When the Σ39 (752)[-111] symmetric tilt grain boundary in diamond-cubic Si is calculated with r2SCAN meta-GGA, the shortest Si-Si distance is 2.29 Å.
We ran r2SCAN meta-GGA on Si occupying Mo sites at a symmetric tilt boundary in C11b MoSi2 (boundary plane (112), tilt axis [1-10]) (with 1.22 solute atoms per square nanometre) and found that its minimum Si-Si distance is 2.42 Å, its closest Si-Mo approach is 2.43 Å and its additional expansion perpendicular to the boundary plane vs. the clean boundary is 0.08 Å.
When the (012) twin boundary in the C54 phase of TiSi2 (with a the shortest axis and c the longest) is calculated with r2SCAN meta-GGA, the minimum Si-Si distance is 2.33 Å, the closest Si-Ti approach is 2.46 Å and the minimum Ti-Ti distance is 2.96 Å.
We ran r2SCAN meta-GGA on NiSi in Pnma (MnP-type structure, axes b < a < c, in biaxial tension in (010), equal strains in the plane, free along its normal) and found that its d_min(Si–Si) at peak stress (neighbor pairs of the unstrained lattice) is 2.63 Å and its maximum Si-Si distance at maximum stress among pairs that are neighbors at zero strain is 2.63 Å.